* CaZnO$_2$ (space group P3$_1$21): rigid-ion Morse (force field) (remark: without LO-TO splitting) highest zone-center phonon frequency 710 cm⁻¹
* ZrIrCu (space group Cmcm): PBEsol (remark: without LO-TO splitting) highest zone-center phonon frequency 238 cm⁻¹
* HfFeIrGa (space group F-43m): PET-OMat-S (machine-learned potential) (remark: without LO-TO splitting) highest zone-center phonon frequency 208 cm⁻¹
* Nb$_4$VMn$_5$ (space group P4/mmm): PET-OMat-S (machine-learned potential) (remark: without LO-TO splitting) highest zone-center phonon frequency 328 cm⁻¹
* GaBP$_2$ (space group P3m1): PET-OMat-S+D3(BJ) (machine-learned potential) (remark: without LO-TO splitting) highest zone-center phonon frequency 734 cm⁻¹
* LaAg$_3$Sb$_2$ (space group P$\bar{3}$m1): PBEsol (remark: without LO-TO splitting) highest zone-center phonon frequency 152 cm⁻¹
* NbW$_3$S$_8$ (space group Pm): rVV10 (remark: without LO-TO splitting) highest zone-center phonon frequency 394 cm⁻¹
* TaV$_2$Ru (space group F$\bar{4}$3m): PBEsol (remark: without LO-TO splitting) highest zone-center phonon frequency 282 cm⁻¹